gaseous Co(CO)(NO)(PH3), name: carbonyl(nitrosyl)(phosphine)cobalt; ωB97M-V//ωB97X-D3(BJ) (remark: spin-contaminated; not a one-electron transition, so may not be a spectrum's first strong band); cobalt 3d content of the orbital vacated by vertical electron removal 93 %; cobalt 4s content of the orbital vacated by vertical electron removal 4 %; hole-orbital RMS radius (vertical ionisation) 0.8 Å
gaseous CoCl2(C2H4), name: dichloro(ethylene)cobalt; ωB97M-V//ωB97X-D3(BJ); cobalt 3d content of the orbital vacated by vertical electron removal 81 %; chlorine 3p content of the orbital vacated by vertical electron removal 15 %; hole-orbital RMS radius (vertical ionisation) 1.2 Å
gaseous CoCl2(SMe2), name: dichloro(dimethyl sulfide)cobalt; ωB97M-V//ωB97X-D3(BJ); cobalt 3d content of the orbital vacated by vertical electron removal 87 %; chlorine 3p content of the orbital vacated by vertical electron removal 11 %; hole-orbital RMS radius (vertical ionisation) 1.1 Å
gaseous Co(CO)2(NO)(PH3), name: dicarbonyl(nitrosyl)(phosphine)cobalt; ωB97M-V//ωB97X-D3(BJ) (remark: spin-contaminated); cobalt 3d content of the orbital vacated by vertical electron removal 71 %; oxygen 2p content of the orbital vacated by vertical electron removal 7 %; phosphorus 3p content of the orbital vacated by vertical electron removal 7 %; carbon 2p content of the orbital vacated by vertical electron removal 6 %; hole-orbital RMS radius (vertical ionisation) 1.4 Å
gaseous Co(OAc), name: (acetato)cobalt; ωB97M-V//ωB97X-D3(BJ); cobalt 3d content of the orbital vacated by vertical electron removal 77 %; cobalt 4s content of the orbital vacated by vertical electron removal 20 %; hole-orbital RMS radius (vertical ionisation) 1.1 Å
gaseous CoBr(CO), name: bromo(carbonyl)cobalt; ωB97M-V//ωB97X-D3(BJ); cobalt 3d content of the orbital vacated by vertical electron removal 47 %; bromine 4p content of the orbital vacated by vertical electron removal 41 %; carbon 2p content of the orbital vacated by vertical electron removal 5 %; oxygen 2p content of the orbital vacated by vertical electron removal 4 %; hole-orbital RMS radius (vertical ionisation) 1.8 Å
gaseous CoCl2(OMe2), name: dichloro(dimethyl ether)cobalt; ωB97M-V//ωB97X-D3(BJ); cobalt 3d content of the orbital vacated by vertical electron removal 76 %; chlorine 3p content of the orbital vacated by vertical electron removal 22 %; hole-orbital RMS radius (vertical ionisation) 1.3 Å
gaseous CoCl, name: cobalt monochloride; ωB97M-V//ωB97X-D3(BJ) (remark: not a one-electron transition, so may not be a spectrum's first strong band); cobalt 3d content of the orbital vacated by vertical electron removal 72 %; cobalt 4s content of the orbital vacated by vertical electron removal 24 %; hole-orbital RMS radius (vertical ionisation) 1.1 Å
gaseous CoBr2, name: cobalt dibromide; ωB97M-V//ωB97X-D3(BJ); cobalt 3d content of the orbital vacated by vertical electron removal 77 %; cobalt 4s content of the orbital vacated by vertical electron removal 17 %; bromine 4p content of the orbital vacated by vertical electron removal 6 %; hole-orbital RMS radius (vertical ionisation) 1.0 Å
gaseous CoCl2(OH2), name: aquadichlorocobalt; ωB97M-V//ωB97X-D3(BJ); cobalt 3d content of the orbital vacated by vertical electron removal 74 %; chlorine 3p content of the orbital vacated by vertical electron removal 22 %; hole-orbital RMS radius (vertical ionisation) 1.3 Å
gaseous Co(MeCp), name: (methylcyclopentadienyl)cobalt; ωB97M-V//ωB97X-D3(BJ); cobalt 3d content of the orbital vacated by vertical electron removal 92 %; carbon 2p content of the orbital vacated by vertical electron removal 6 %; hole-orbital RMS radius (vertical ionisation) 1.0 Å